Simulation summary

According to r2SCAN, Ca3Lu4O9 [C2/m] has a compression modulus of 139 GPa.
At the r2SCAN+rVV10 level, NaMg4Al [P-6m2, hexagonal] shows a compression modulus of 34 GPa.
According to r2SCAN, Li3Ag4Cd6In7S20 [I-4, tetragonal] has a compression modulus of 51 GPa.
According to r2SCAN, BaTi15C12O6 [P-31m] has a compression modulus of 174 GPa.
At the r2SCAN level, Ba2Ca13Pt6In3 [C2/m, monoclinic] shows a compression modulus of 38 GPa.
At the PBEsol level, Zr2Co3Ga [P63/mmc] shows a compression modulus of 184 GPa.
At the r2SCAN level, Cu3Zr8N8S6 [R-3m, rhombohedral] shows a compression modulus of 147 GPa.
At the r2SCAN+rVV10 level, Rb2MgIn7 [P-4m2] shows a compression modulus of 32 GPa.
According to r2SCAN, Pd10InGaAs2 [P4/mmm] has a compression modulus of 165 GPa.
At the r2SCAN level, Sr3CdB8S16 [P2, monoclinic] shows a compression modulus of 48 GPa.
According to r2SCAN, Ta2CP [P63/mmc, hexagonal] has a compression modulus of 252 GPa.
According to r2SCAN+rVV10, WTe4O5F20 [P-1, triclinic] has a compression modulus of 15 GPa.
According to PBEsol, Hf2NbRh2B3 [Cmcm, orthorhombic] has a compression modulus of 233 GPa.
At the r2SCAN level, InAl3Sb4 [Pmc21] shows a compression modulus of 53 GPa.
According to r2SCAN+rVV10, Pd3PtAs8 [P21/c] has a compression modulus of 135 GPa.
According to r2SCAN, HgInPSe [Pmn21, orthorhombic] has a compression modulus of 55 GPa.